* Al5Ga [#164]: r²SCAN bulk modulus 86 GPa
* Al6ZnAg [#38]: r²SCAN colour CIELAB (L*) 93, colour CIELAB (a*) 1, colour CIELAB (b*) -1, colour CIELAB (C*) 2
* Al2PdNi3Ti2 [#115]: r²SCAN elastic constant (C11) 271 GPa, elastic constant (C12) 106 GPa, elastic constant (C13) 159 GPa, elastic constant (C33) 218 GPa, elastic constant (C44) 79.6 GPa, elastic constant (C66) 35.5 GPa
* Ag2Au3 [P4/m]: r²SCAN field gradient Vzz (Ag) -1.93 ×10²¹ V/m², field gradient's asymmetry (Ag) 0.69
* Ga2Cu2SeS3 [#5]: r²SCAN mean electron effective mass 0.17 m_e
* GdY3P4O16 [#8]: HSE06 computed band gap 7.82 eV
* C3H3LiMnO6 [#198]: r2SCAN+U+rVV10 electrons per atom (filled shells, O 2p) 4.8, band centre from the valence band top (filled shells, O 2p) -4.46 eV
* CuSe3Br [#53]: r²SCAN energy above hull 17 meV/atom, cohesive energy 2.75 eV/atom, density 4.78 g/cm³
* GaAgSc2 [#225]: r²SCAN plasma frequency 3.40 eV, rms Fermi velocity 4.05 ×10⁵ m/s, resistivity times mean free path 17.7 ×10⁻¹⁶ Ω m²
* MnCdLi2F6 [#146]: HSE06 computed band gap 4.16 eV
* Cd3K2O4 [#15]: r²SCAN volume 17.3 Å³/atom
* CuBiCs2Br6 [#225]: r2SCAN+rVV10 energy above hull 12 meV/atom, cohesive energy 2.98 eV/atom, density 5.14 g/cm³, formation energy with spin-orbit coupling -1.238 eV/atom
* In2Se5 [#87]: r2SCAN+rVV10 elastic constant (C16) -2.8 GPa
* Sn3Y2La3 [#193]: r²SCAN plasma frequency 1.66 eV, rms Fermi velocity 2.54 ×10⁵ m/s, resistivity times mean free path 49.4 ×10⁻¹⁶ Ω m², lowest plasma frequency 1.47 eV, highest plasma frequency 1.99 eV, resistivity times mean free path along best axis 38.0 ×10⁻¹⁶ Ω m²
* NaTl2InBr6 [R-3]: r2SCAN+rVV10 shifted to the HSE06 gap refractive index at 589 nm (across c) 2.08, refractive index at 589 nm (along c) 2.06
* Li2WP2O8 [#14]: r2SCAN+U site moments (W) 0.99 μB
* TaK3Se2S2 [#42]: r2SCAN+rVV10 shifted to the HSE06 gap refractive index at long wavelengths 2.08, electronic permittivity 4.35, refractive index at 589 nm 2.21, birefringence at long wavelengths 0.037, birefringence at 589 nm 0.054, Abbe number 11
* Ag2Pd9Sb [#123]: r²SCAN colour CIELAB (L*) 83, colour CIELAB (a*) 1, colour CIELAB (b*) 2, colour CIELAB (C*) 3
* Hg3Ta2(SO4)F10 [Fdd2]: r2SCAN+rVV10 gap slope with pressure 18.6 meV/GPa, computed gap slope with log volume -0.49 eV, computed least direct gap slope with log volume -0.53 eV, hydrostatic bulk modulus 26.6 GPa
* Au4Ba3Sb2 [#12]: r2SCAN+rVV10 permittivity at 633 nm (ε1) 7.7, permittivity at 633 nm (ε2) 13
* Ni2CoMo [#63]: r²SCAN quadrupole coupling size (Co) 18.2 MHz, highest NQR line (Co) 3.88 MHz, field gradient Vzz (Ni) 1.43 ×10²¹ V/m², field gradient's asymmetry (Ni) 0.87, quadrupole coupling size (Ni) 5.61 MHz, highest NQR line (Ni) 3.14 MHz
* NpCr2Li3S6 [#12]: r²SCAN mean Bader basin volume (Li) 3.7 Å³, mean Bader basin volume (Cr) 10.0 Å³, mean Bader basin volume (Np) 19.4 Å³, mean Bader basin volume (S) 26.8 Å³
* FeGaCm3S7 [#173]: r²SCAN formation energy -1.69 eV/atom
* Ga2Fe2ScC [#123]: r²SCAN colour CIELAB (L*) 71, colour CIELAB (a*) 3, colour CIELAB (b*) -2, colour CIELAB (C*) 3